Calculated properties

Crystal & Space group & System & Functional & Remark & Result \\
\hline
In2CaGe & No. 225 & - & OFR2 & - & heat of formation -0.1 eV/atom \\
C16H8N2 & No. 2 & at 3 GPa & r2SCAN+D3(BJ) & - & conduction-band effective mass 1.52 m0 \\
C6H9N3S2 & No. 4 & - & r2SCAN+rVV10+SOC & - & mean atomic volume 11 Å³/atom \\
C3I3N3 & R-3c & at 3 GPa & DD-r2SCANH & - & calculated E_g (direct) 3.975 eV \\
Y4Pt4Ga & C2/m & - & r2SCAN+rVV10 & - & calculated E_gap 0.0 eV \\
PdAl3Bi3 & No. 107 & - & PBEsol & - & mean atomic volume 22 Å³/atom \\
Pb4BiSbBr2 & No. 10 & - & PET-OMat-S (machine-learned potential) & - & mean atomic volume 35 Å³/atom \\
L12 TiCo3 & - & +1.6% uniaxial strain along [111] & SOGGA11 & - & net spin moment 0.7 μB per atom \\
Ti5NbC2As2 & No. 38 & - & r2SCAN & - & a 8.176 Å; unit-cell edge length b 3.292 Å; c 10.31 Å; density ρ 6.056 g/cm^3; ⟨d_NN⟩ 2.226 Å \\
SnSi4C & P3m1 & -1% biaxial strain in the (0001) plane & r2SCAN+rVV10 & - & mean atomic volume 18 Å³/atom \\
FeCo4Ni2 & R3m & - & MEAM (force field) & doubtful: the cell isn't fully relaxed & C44 88.40 GPa; Poisson's ratio (Hill) 0.318; longitudinal sound speed in the polycrystalline material 6.258 km s⁻¹; polycrystalline transverse sound velocity 3.233 km s⁻¹; θ_D^el 482.3 K \\
LuGeTeO6 & P312 & - & WC & doubtful: the average over energy may be far from the value at the Fermi level itself, and can even change the other way & average DOS within approximately ±0.2 eV of the Fermi level 0.460 states/eV per atom \\
FeCoB2 & No. 38 & +2% biaxial strain in the (100) plane & PET-OMat-S (machine-learned potential) & - & strain energy 7.259 meV per atom; average in-plane normal stress (+ tensile, − compressive) 7.156 GPa \\
RuMo3 & P21/m & at 6 GPa & r2SCAN & - & mean atomic volume 15 Å³/atom \\
ZrNb2WS8 & No. 156 & - & LDA & - & calculated E_gap 0.0 eV \\
FeCoSi & No. 194 & - & PBEsol & - & density ρ 7.430 g/cm^3; ⟨d_NN⟩ 2.309 Å; a 3.904 Å; c 4.838 Å; mean Si-site bond distance (CN = 11) 2.450 Å \\
Mn4ZrFe5 & P4/mmm & at 6 GPa & PBEsol & - & net spin moment 1.0 μB per atom \\
WMo2Se6 & No. 187 & +3% biaxial strain in the (0001) plane & HSE06+D3 & - & mean atomic volume 22 Å³/atom \\
ordered Na0.5Li0.5VSe1.5S0.5 & No. 12 & +3% biaxial strain in the (001) plane & r2SCAN & - & calculated E_gap 0.3 eV \\
RePd5 & No. 65 & -2.4% biaxial strain in the (001) plane & optB88-vdW & - & average DOS within approximately ±0.2 eV of the Fermi level 0.991 states/eV per atom \\
C24H15F6O8NS8 & P-1 & - & HSE06+D3 & - & density ρ 2.048 g/cm^3; ⟨d_NN⟩ 1.319 Å; a 7.450 Å; unit-cell edge length b 9.579 Å; c 10.32 Å; mean N-site bond distance (CN = 6) 1.813 Å \\
HgSnSeTe & No. 123 & - & vdW-DF3-opt2 & doubtful: it includes the strain energy of another functional's geometry & ΔE (vs. Amm2 phase) -96.05 meV per atom \\
Sn3CdS4 & No. 221 & -0.8% biaxial strain in the (001) plane & r2SCAN & - & density ρ 5.362 g/cm^3; ⟨d_NN⟩ 2.838 Å; shortest Sn–neighbor distance in the first coordination shell 2.838 Å; distance from Sn to its farthest first-shell neighbor 2.869 Å; (001) out-of-plane strain 0.275 % \\
Ni2AgCu3 & No. 123 & - & r2SCAN+rVV10 & - & average DOS within approximately ±0.2 eV of the Fermi level 0.841 states/eV per atom \\
LiRhSe2 & No. 164 & - & PBEsol & without LO-TO splitting & ω_max(Γ) 309 cm⁻¹ \\
CdBi2S4 & No. 166 & - & MS1 & - & harmonic mean of the directional hole effective masses 1.414 m0 \\
Ni7Pb & No. 225 & - & GAM & - & average DOS within approximately ±0.2 eV of the Fermi level 1.455 states/eV per atom; spin polarization P close to the Fermi level -71.74 %; largest on-site spin moment 0.739 Bohr magnetons \\
BaVCl6 & No. 148 & - & LDA & doubtful: it includes the strain energy of another functional's geometry & heat of formation -2.1 eV/atom \\
Na2NiH4 & No. 139 & - & PBEsol & - & a 3.435 Å; c 11.41 Å; density ρ 2.680 g/cm^3; ⟨d_NN⟩ 1.844 Å \\
IrInS4 & No. 10 & - & PBE0 & - & calculated E_gap 2.0 eV \\
Ta3B4 & No. 71 & +1.5% uniaxial strain along [001] & r2SCAN & - & distance from B to its farthest first-shell neighbor 1.842 Å; mean ε_trans -0.344 % \\
Ni2AuSn4 & No. 166 & at 8 GPa & r2SCAN & - & average DOS within approximately ±0.2 eV of the Fermi level 0.298 states/eV per atom \\